{"formula": "amorphous indium gallium oxide with an atomic In:Ga ratio of 1:5", "case": "O atom (bonded to 1 In and 2 Ga; 3.90 Å from the defect) at an O vacancy with two H 4.0 and 5.8 Å away (charge +2; as one H on metal and a hydroxyl; the missing O was bonded to 3 Ga; the metals nearest to the vacant site are Ga at 2.1 Å, Ga at 2.2 Å, Ga at 2.6 Å, Ga at 2.8 Å and Ga at 3.0 Å)", "xc": "LAK on r2SCAN geometries", "remark": "such values missed their lab check; a learned potential made the glass; includes a lasting rearrangement of the glass", "nuclear quadrupole coupling constant C_Q of ¹⁷O [MHz]": 5.91}
{"formula": "In-Ga-Zn oxide (amorphous, 1:4:1 metal atomic ratio)", "case": "O atom (bonded to 1 In and 2 Ga; 3.35 Å from the defect) at interstitial H (charge +1; as a hydroxyl; nearest metals Ga at 2.3 Å, In at 2.8 Å, Ga at 3.0 Å, Zn at 3.1 Å and Ga at 3.2 Å)", "xc": "HSE06 on r2SCAN geometries", "remark": "such values missed their lab check; a learned potential made the glass; includes a lasting rearrangement of the glass", "nuclear quadrupole coupling constant C_Q of ¹⁷O [MHz]": 5.47}
{"formula": "amorphous gallium zinc oxide with an atomic Ga:Zn ratio of 1:1", "case": "O atom (bonded to 1 Ga and 3 Zn; 2.65 Å from the defect) at an O vacancy holding one H (charge -1; as H on metal; the missing O was bonded to 2 Ga and 1 Zn; nearest metals Ga at 1.4 Å, Ga at 2.0 Å, Zn at 2.0 Å, Ga at 3.3 Å and Ga at 3.5 Å)", "xc": "HSE06 on r2SCAN geometries", "remark": "such values missed their lab check; a learned potential made the glass; metals trap two of the electrons; includes a lasting rearrangement of the glass", "nuclear quadrupole coupling constant C_Q of ¹⁷O [MHz]": 2.28}
{"formula": "In-Ga-Zn oxide (amorphous, 2:3:1 metal atomic ratio)", "case": "O atom (bonded to 3 In and 1 Ga; to 2 In and 1 Ga without the defect; 3.88 Å from the defect) at an O vacancy (charge +2; the missing O was bonded to 2 In, 1 Ga and 1 Zn; nearest metals In at 2.1 Å, Ga at 2.2 Å, In at 2.3 Å, Zn at 2.6 Å and In at 3.2 Å)", "xc": "HSE06 on r2SCAN geometries", "remark": "such values missed their lab check; a learned potential made the glass; the sign means little, as η is near 1", "nuclear quadrupole coupling constant C_Q of ¹⁷O [MHz]": -4.21}
{"formula": "amorphous indium gallium oxide with an atomic In:Ga ratio of 1:2", "case": "O atom (neighbours Ga at 1.84 Å (which has 4 O), In at 2.02 Å (4 O), In at 2.25 Å (4 O); 3.62 Å from the defect) at an O vacancy holding one H (charge -1; as H on metal; the missing O was bonded to 1 In and 2 Ga; nearest metals Ga at 1.6 Å, In at 1.7 Å, Ga at 2.1 Å, Ga at 3.2 Å and Ga at 3.8 Å)", "xc": "LAK on r2SCAN geometries", "remark": "such values missed their lab check; a learned potential made the glass; metals trap two of the electrons, and in HSE06 such forms are almost never as stable as charge +1", "nuclear quadrupole coupling constant C_Q of ¹⁷O [MHz]": 5.56, "quadrupolar asymmetry parameter ηQ": 0.58}
{"formula": "amorphous Ga2O3", "case": "O atom (bonded to 3 Ga; 1.96 Å from the defect) at an O vacancy holding one H (charge +1; as H on metal; the missing O was bonded to 3 Ga; nearest metals Ga at 1.7 Å, Ga at 2.1 Å, Ga at 2.3 Å, Ga at 3.3 Å and Ga at 3.3 Å)", "xc": "r2SCAN", "remark": "such values missed their lab check; a learned potential made the glass", "nuclear quadrupole coupling constant C_Q of ¹⁷O [MHz]": 5.04, "quadrupolar asymmetry parameter ηQ": 0.53}
{"formula": "amorphous In-Zn oxide (In:Zn = 2:1)", "case": "O atom (neighbours In at 2.10 Å (which has 5 O), In at 2.11 Å (5 O), In at 2.14 Å (5 O); 2.44 Å from the defect) at an O vacancy holding two H (charge 0; as two H on metals; the missing O was bonded to 4 In; nearest metals In at 2.1 Å, In at 2.3 Å, In at 2.4 Å, In at 2.8 Å and Zn at 3.7 Å)", "xc": "HSE06 on r2SCAN geometries", "remark": "such values missed their lab check; a learned potential made the glass", "nuclear quadrupole coupling constant C_Q of ¹⁷O [MHz]": 5.01, "quadrupolar asymmetry parameter ηQ": 0.56}
{"formula": "amorphous Ga-Zn oxide (Ga:Zn = 5:1)", "case": "O atom (bonded to 2 Ga and 1 Zn; 3.50 Å from the defect) at an O vacancy holding two H (charge +2; as one H on metal and a hydroxyl; the missing O was bonded to 3 Ga; nearest metals Ga at 1.6 Å, Ga at 2.6 Å, Ga at 3.0 Å, Ga at 3.3 Å and Ga at 3.3 Å)", "xc": "LAK on r2SCAN geometries", "remark": "such values missed their lab check; a learned potential made the glass", "nuclear quadrupole coupling constant C_Q of ¹⁷O [MHz]": 3.86}